Computed values

Within transition-state theory on HSE06-D3(BJ)//r2SCAN+rVV10, the reaction [C6H6N]* + HfCl4 → Cl* + [C6H6N]HfCl3 at a full inhibitor layer of aniline (bound by aniline + OH* → C6H6N* + H2O; 4.2 per nm²), less one molecule per cell, on OH-terminated amorphous HfO2 (6.7 OH nm⁻²) (1.19 nm² supercell, gas pressure 10 Pa) (remark: not checked against measurements; from a constrained structure, not a true saddle; one patch of a glass that a learned potential made; the products lie above the transition state; with estimated vibrations) is found to have a base-10 logarithm of the per-site net rate in s⁻¹ at 150 °C, assuming no competing reactions of 1.2, a base-10 logarithm of the per-site net rate in s⁻¹ at 250 °C, assuming no competing reactions of 0.7 and a base-10 logarithm of the per-site net rate in s⁻¹ at 350 °C, assuming no competing reactions of 0.4.
The reaction [C8H17S]* + Mo(CO)6 → [C8H17S]Mo(CO)5* + CO at a full inhibitor layer of 1-octanethiol (bound by OctSH → C8H17S* + ½ H2; 5.6 per nm²), less one molecule per cell, on clean TiN(100) surface (1.78 nm² supercell, gas pressure 10 Pa) was studied in transition-state theory on optB88-vdW//r2SCAN+rVV10 (remark: not checked against measurements; from a constrained structure, not a true saddle; its electronic state is in doubt; the final products' energy is unknown; the reference layer relaxed to a lower form; with estimated vibrations), where its base-10 logarithm of the per-site net rate in s⁻¹ at 150 °C, assuming no competing reactions equals -34.4, its base-10 logarithm of the per-site net rate in s⁻¹ at 250 °C, assuming no competing reactions equals -28.2 and its base-10 logarithm of the per-site net rate in s⁻¹ at 350 °C, assuming no competing reactions equals -24.0.
Within transition-state theory on r2SCAN+rVV10, the reaction SiH(NMe2)3 → Si(NMe2)3* + H* (SiH(NMe2)3 = tris(dimethylamino)silane) at a full inhibitor layer of butanethiol (bound by BuSH → C4H9S* + ½ H2; 6.1 per nm²), less one molecule per cell, on W(110) (clean surface) (1.48 nm² supercell, gas pressure 10 Pa) (remark: not checked against measurements; from a constrained structure, not a true saddle; the final products' energy is unknown; the inhibitors move aside, over an unknown barrier; the reference layer relaxed to a lower form; with estimated vibrations) is found to have a base-10 logarithm of the per-site net rate in s⁻¹ at 150 °C, assuming no competing reactions of -44.6, a base-10 logarithm of the per-site net rate in s⁻¹ at 250 °C, assuming no competing reactions of -36.8 and a base-10 logarithm of the per-site net rate in s⁻¹ at 350 °C, assuming no competing reactions of -31.5.
Within transition-state theory on optB88-vdW//r2SCAN+rVV10, the reaction Si(OH)(OtBu)3 → Si(OH)(OtBu)2* + OtBu* (Si(OH)(OtBu)3 = tris(tert-butoxy)(hydroxy)silane) at a full inhibitor layer of (dimethylamino)trimethylsilane (bound by SiMe3(NMe2) → SiC5H14N* + ½ H2; 2.0 per nm²) on Mo(110) (clean surface) (1.54 nm² supercell, gas pressure 10 Pa) (remark: not checked against measurements; a higher saddle may lie on the way; a product has no bond to the surface, and might desorb; from a constrained structure, not a true saddle; other bonds change too; the inhibitors move aside, over an unknown barrier; the product can fall back, so it assumes a further step that takes 1 s; with estimated vibrations) is found to have a base-10 logarithm of the per-site net rate in s⁻¹ at 150 °C, assuming no competing reactions of -36.5, a base-10 logarithm of the per-site net rate in s⁻¹ at 250 °C, assuming no competing reactions of -32.7 and a base-10 logarithm of the per-site net rate in s⁻¹ at 350 °C, assuming no competing reactions of -30.1.
The reaction Ru(EtCp)2 → C14H17Ru* + H* (by C-H scission; Ru(EtCp)2 = bis(ethylcyclopentadienyl)ruthenium) at a full inhibitor layer of imidazole (bound by imidazole → C3H3N2* + ½ H2; 4.4 per nm²) on Ru(0001) (clean surface) (1.57 nm² supercell, gas pressure 10 Pa) was studied in transition-state theory on optB88-vdW//r2SCAN+rVV10 (remark: not checked against measurements; assumes that the H is carried off; the inhibitors move aside, over an unknown barrier; the top may be a constrained point on the way into the layer; with estimated vibrations), where its base-10 logarithm of the per-site net rate in s⁻¹ at 150 °C, assuming no competing reactions equals -11.4, its base-10 logarithm of the per-site net rate in s⁻¹ at 250 °C, assuming no competing reactions equals -9.6 and its base-10 logarithm of the per-site net rate in s⁻¹ at 350 °C, assuming no competing reactions equals -8.3.
Within transition-state theory on optB88-vdW//r2SCAN+rVV10, the reaction O-[C5H10F3Si]* + MoO2Cl2 → O-MoOCl2(O[C5H10F3Si])* at a full inhibitor layer of (dimethylamino)dimethyl(3,3,3-trifluoropropyl)silane (bound by SiMe2(C2H4CF3)(NMe2) + H* → SiC5H10F3* + C2H7N; 2.1 per nm²), less one molecule per cell, on OH-terminated amorphous SiO2 (4.1 OH nm⁻²) (1.45 nm² supercell, gas pressure 10 Pa) (remark: not checked against measurements; one patch of a glass that a learned potential made; the product can fall back, so it assumes a further step that takes 1 s; the slab has a lower form; with estimated vibrations) is found to have a base-10 logarithm of the per-site net rate in s⁻¹ at 250 °C, assuming no competing reactions of -9.6, a base-10 logarithm of the per-site net rate in s⁻¹ at 400 °C, assuming no competing reactions of -9.9 and a base-10 logarithm of the per-site net rate in s⁻¹ at 550 °C, assuming no competing reactions of -10.8.
The reaction MoCl5 → MoCl4* + Cl* at a full inhibitor layer of aniline (bound by aniline → C6H6N* + ½ H2; 3.7 per nm²), less one molecule per cell, on Cu(110) (clean surface) (1.08 nm² supercell, gas pressure 10 Pa) was studied in transition-state theory on optB88-vdW//r2SCAN+rVV10 (remark: not checked against measurements; other bonds change too; the inhibitors move aside, over an unknown barrier; the product can fall back, so it assumes a further step that takes 1 s; with estimated vibrations), where its base-10 logarithm of the per-site net rate in s⁻¹ at 250 °C, assuming no competing reactions equals -1.4, its base-10 logarithm of the per-site net rate in s⁻¹ at 400 °C, assuming no competing reactions equals -1.0 and its base-10 logarithm of the per-site net rate in s⁻¹ at 550 °C, assuming no competing reactions equals -0.6.